compound & system & functional & remark & result \\
\hline
In/Ta co-substituted Pca2₁ ZrO2 (In on 3.12% of cation sites, Ta on 3.12% of cation sites) & zero stress, one Zr30InTaO64 SQS supercell, coherent switching path through the t-phase & r²SCAN+rVV10 & not checked against measurements & ferroelectric switching barrier 41.9 meV per formula unit; relative energy of the reversed state (initial state = 0, dopants not redistributed) -0.8 meV per formula unit; spontaneous polarisation along c, taken as half the switched charge 53.5 μC cm⁻² \\
P6_3mc AlN & (0001)-oriented film at -2% epitaxial strain, biaxial, uniform switching through the hexagonal layered (h-BN-type) phase & HSE06 on r²SCAN+rVV10 geometries & not checked against measurements & ferroelectric switching barrier 603.5 meV per formula unit \\